Boltzmann equation in PET-MAD, on a structure that the potential relaxed and DFT didn't run on rhombohedral Ga2SiAs2 (R3m), temperature: 300, grain: 50 finished: mean lattice thermal conductivity at 300 K by the Boltzmann equation in a learned potential = 26.66 W/(m K), mean lattice thermal conductivity with one isotope of each element at 300 K by the Boltzmann equation in a learned potential = 27.40 W/(m K), mean width of the phonons, as a share of their frequency, at 300 K by the Boltzmann equation in a learned potential = 0.4 %, share of the lattice thermal conductivity that is tunnelling between modes at 300 K by the Boltzmann equation in a learned potential = 0.0 %, share of the heat-carrying phonons' scattering that is by four-phonon collisions at 300 K by the Boltzmann equation in a learned potential = 8 %, free path beyond which half of the heat is carried at 300 K by the Boltzmann equation in a learned potential = 132.4 nm
Boltzmann equation in PET-MAD, on a structure that the potential relaxed and DFT didn't run on hexagonal BaCaAs2 (P-62m), temperature: 300 finished: mean lattice thermal conductivity at 300 K by the Boltzmann equation in a learned potential = 1.51 W/(m K), lattice thermal conductivity in its best direction at 300 K by the Boltzmann equation in a learned potential = 1.53 W/(m K), lattice thermal conductivity in its worst direction at 300 K by the Boltzmann equation in a learned potential = 1.46 W/(m K), ratio of the best direction's lattice thermal conductivity to the worst's at 300 K by the Boltzmann equation in a learned potential = 1.05, mean lattice thermal conductivity with one isotope of each element at 300 K by the Boltzmann equation in a learned potential = 1.51 W/(m K), mean width of the phonons, as a share of their frequency, at 300 K by the Boltzmann equation in a learned potential = 3.0 %
Boltzmann equation in PET-OMat, on a structure that the potential relaxed and DFT didn't run on Ti3Fe4Os2Si3 (I-4m2), temperature: 300 finished: mean lattice thermal conductivity at 300 K by the Boltzmann equation in a learned potential = 14.15 W/(m K), lattice thermal conductivity in its best direction at 300 K by the Boltzmann equation in a learned potential = 15.58 W/(m K), lattice thermal conductivity in its worst direction at 300 K by the Boltzmann equation in a learned potential = 11.29 W/(m K), ratio of the best direction's lattice thermal conductivity to the worst's at 300 K by the Boltzmann equation in a learned potential = 1.38, mean lattice thermal conductivity with one isotope of each element at 300 K by the Boltzmann equation in a learned potential = 14.76 W/(m K), mean width of the phonons, as a share of their frequency, at 300 K by the Boltzmann equation in a learned potential = 0.4 %
Boltzmann equation in PET-MAD (on a structure that the potential relaxed and DFT didn't) run on K4HgP2 (R-3m), temperature: 300 finished: mean lattice thermal conductivity at 300 K by the Boltzmann equation in a learned potential = 1.10 W/(m K), lattice thermal conductivity in its best direction at 300 K by the Boltzmann equation in a learned potential = 1.20 W/(m K), lattice thermal conductivity in its worst direction at 300 K by the Boltzmann equation in a learned potential = 1.10 W/(m K), ratio of the best direction's lattice thermal conductivity to the worst's at 300 K by the Boltzmann equation in a learned potential = 1.13, mean lattice thermal conductivity with one isotope of each element at 300 K by the Boltzmann equation in a learned potential = 1.10 W/(m K), mean width of the phonons, as a share of their frequency, at 300 K by the Boltzmann equation in a learned potential = 4.9 %
Boltzmann equation in PET-OMat, on a structure that the potential relaxed and DFT didn't run on Cd3UO6 (P21/c), temperature: 300 finished: mean lattice thermal conductivity at 300 K by the Boltzmann equation in a learned potential = 1.71 W/(m K), lattice thermal conductivity in its best direction at 300 K by the Boltzmann equation in a learned potential = 2.11 W/(m K), lattice thermal conductivity in its worst direction at 300 K by the Boltzmann equation in a learned potential = 1.44 W/(m K), ratio of the best direction's lattice thermal conductivity to the worst's at 300 K by the Boltzmann equation in a learned potential = 1.46, mean lattice thermal conductivity with one isotope of each element at 300 K by the Boltzmann equation in a learned potential = 1.71 W/(m K), mean width of the phonons, as a share of their frequency, at 300 K by the Boltzmann equation in a learned potential = 4.8 %
Boltzmann equation in PET-MAD, on a structure that the potential relaxed and DFT didn't run on orthorhombic Bi2TiO5 (Cmc2_1), temperature: 300 finished: mean lattice thermal conductivity at 300 K by the Boltzmann equation in a learned potential = 1.27 W/(m K), lattice thermal conductivity in its best direction at 300 K by the Boltzmann equation in a learned potential = 1.58 W/(m K), lattice thermal conductivity in its worst direction at 300 K by the Boltzmann equation in a learned potential = 1.01 W/(m K), ratio of the best direction's lattice thermal conductivity to the worst's at 300 K by the Boltzmann equation in a learned potential = 1.56, mean lattice thermal conductivity with one isotope of each element at 300 K by the Boltzmann equation in a learned potential = 1.28 W/(m K), mean width of the phonons, as a share of their frequency, at 300 K by the Boltzmann equation in a learned potential = 6.6 %
Boltzmann equation in PET-OMat, on a structure that the potential relaxed and DFT didn't run on trigonal Al2UO6 (P-31m), temperature: 300 finished: mean lattice thermal conductivity at 300 K by the Boltzmann equation in a learned potential = 18.88 W/(m K), lattice thermal conductivity in its best direction at 300 K by the Boltzmann equation in a learned potential = 19.07 W/(m K), lattice thermal conductivity in its worst direction at 300 K by the Boltzmann equation in a learned potential = 18.78 W/(m K), ratio of the best direction's lattice thermal conductivity to the worst's at 300 K by the Boltzmann equation in a learned potential = 1.02, mean lattice thermal conductivity with one isotope of each element at 300 K by the Boltzmann equation in a learned potential = 18.90 W/(m K), mean width of the phonons, as a share of their frequency, at 300 K by the Boltzmann equation in a learned potential = 1.1 %
Boltzmann equation in PET-MAD, on a structure that the potential relaxed and DFT didn't run on stannite-type CuZn2GaS4, temperature: 300 finished: mean lattice thermal conductivity at 300 K by the Boltzmann equation in a learned potential = 11.96 W/(m K), lattice thermal conductivity in its best direction at 300 K by the Boltzmann equation in a learned potential = 12.02 W/(m K), lattice thermal conductivity in its worst direction at 300 K by the Boltzmann equation in a learned potential = 11.92 W/(m K), ratio of the best direction's lattice thermal conductivity to the worst's at 300 K by the Boltzmann equation in a learned potential = 1.01, mean lattice thermal conductivity with one isotope of each element at 300 K by the Boltzmann equation in a learned potential = 12.12 W/(m K), mean width of the phonons, as a share of their frequency, at 300 K by the Boltzmann equation in a learned potential = 2.5 %